When PdSe (P42/m) is calculated with r²SCAN, the Pugh's ratio B/G is 4.17, the P-wave velocity VP is 4.22 km s⁻¹, the transverse speed of sound is 1.80 km s⁻¹, the average sound speed v_avg is 2.03 km s⁻¹, the Debye temperature is 223 K and the κ_min is 0.59 W m-1 K-1.
When C11H18F3NO3 (P21/m) is calculated with r2SCAN+rVV10, the dNN(H–N) is 1.04 Å, the dNN(C–H) is 1.09 Å, the dNN(C–O) is 1.22 Å, the dNN(C–F) is 1.34 Å and the dNN(C–N) is 1.52 Å.
When Mn2Fe3Sb(PO4)6 (R3) is calculated with r2SCAN+U, the ΔEf is -2.24 eV per atom.
We ran r2SCAN+U on K2Fe(TeO4)2·2H2O (P-1) and found that its electron DOS effective mass is 0.64 m_0, its effective density of states at the conduction band edge at 300 K is 1.3e+19 cm^-3, its splitting between the lowest CB and the next like-spin CB is 0.96 eV, its valence band DOS mass is 25 m_0, its valence-band effective DOS at 300 K is 3.1e+21 cm^-3 and its spacing between the uppermost valence band and the next one of like spin is 1.34 eV.
We ran r2SCAN+U on Rb2NpCl4F2 (C2/m) and found that its dNN(Np–F) is 2.10 Å, its dNN(Np–Cl) is 2.66 Å and its dNN(Rb–F) is 2.86 Å.
When TiVO4 (C2221) is calculated with r2SCAN+U, the Ti 3d electron count per atom (filled states) is 1.9, the centre of gravity of the occupied Ti 3d states with respect to the top of the valence band is -4.76 eV, the V 3d electron count per atom (filled states) is 2.9, the centre of gravity of the occupied V 3d states with respect to the top of the valence band is -3.77 eV, the O 2p electron count per atom (filled states) is 4.9 and the centre of gravity of the occupied O 2p states with respect to the top of the valence band is -3.95 eV.
We ran r²SCAN on ordered Ba0.25Sr0.75 (Pmmm) and found that its bulk elastic modulus is 11 GPa.
When LaSc5 (Cm) is calculated with r²SCAN, the total magnetic moment per atom is 0.00 Bohr magnetons per atom.
We ran r²SCAN on La5Zn2Ga5 (C2/m) and found that its ε1 at 633 nm is -0.24 and its imaginary part of the dielectric constant at a wavelength of 633 nm is 20.
We ran r2SCAN+rVV10 on Na3AgNp2Te6 (C2/m) and found that its Ag 4d electron count per atom (filled states) is 9.9, its centre of gravity of the occupied Ag 4d states with respect to the top of the valence band is -3.30 eV, its Np 6d electron count per atom (filled states) is 2.3, its Np 5f electron count per atom (filled states) is 4.0, its centre of gravity of the occupied Np 5f states with respect to the top of the valence band is -1.11 eV and its Te 5s electron count per atom (filled states) is 1.7.
We ran r²SCAN on Sr3Ac2UN6 (C2/m) and found that its electron effective mass is 2.70 m_0.
We ran r2SCAN+U on K2Ni(SO4)2·6H2O (P21/c) and found that its electric field gradient Vzz at K is 0.64 ×10²¹ V/m², its η of the EFG at K is 0.73, its magnitude of e²qQ/h at the K site is 0.931 MHz, its highest zero-field quadrupole resonance frequency of the K nuclei is 0.505 MHz, its electric field gradient Vzz at Ni is -3.38 ×10²¹ V/m² and its η of the EFG at Ni is 0.24.
When TaPt6Cu (P4/mmm) is calculated with r²SCAN, the elastic shear modulus is 92.3 GPa, the E-modulus is 248 GPa, the negative ratio of transverse to axial strain is 0.34, the density is 19.6 g/cm³, the bulk modulus under hydrostatic loading is 259 GPa and the universal elastic anisotropy index is 0.33.
When BaCu3Zn9 (C2/m) is calculated with r²SCAN, the CIELAB lightness L* is 87, the a* is -1, the CIE b* is 1 and the C* is 2.
When CuZn6Al2 (C2/m) is calculated with r²SCAN, the Fermi-level density of states is 0.24 per eV per atom.
We ran r2SCAN+rVV10 on C30H46 (P-1) and found that its convex hull distance ΔE_hull is 60 meV/atom, its cohesion energy is 4.59 eV per atom and its density is 1.17 g/cm³.